First-principles data

At the harmonic transition-state theory on rev-vdW-DF2 level, the reaction Cu(P(CH3)3)(acac)* → Cu(CH3C(O)CHC(CH2)O)(P(CH3)3)* + H* on Al-terminated θ-CuAl2(001) precovered with 16.4 H per nm² (1.83 nm² cell, acac: acetylacetonate) (remark: this method missed its lab check on clean surfaces' barriers; the surface itself rearranges; the layer rearranges into a higher form than its reference, and a lower one may exist; may include a further rebuilding of the surface; a lower path, on which other bonds change too, may exist; may be too fast, as any rise to the separated fragments isn't counted) shows a base-10 logarithm of the reaction probability per incident gas molecule at 300 °C, if not blocked by the layer of -6.5.
At the harmonic transition-state theory on r2SCAN+rVV10//rev-vdW-DF2 level, the reaction Al(CH3)3* → Al(CH3)2* + CH3* on Al/Ni-terminated NiAl(110) precovered with 1.2 dmap per nm² (1.64 nm² cell, dmap: 1-dimethylamino-2-propoxide) (remark: the same calculation in rev-vdW-DF2 missed its lab check on clean surfaces' barriers; counts from the reactant's rearranged layer; the top may be too high, as its layer is in a higher form than the reactant's; the search may have missed a lower arrangement of the layer; may be too fast, as any rise to the separated fragments isn't counted) shows a base-10 logarithm of the reaction probability per incident gas molecule at 300 °C, if not blocked by the layer of 0.0.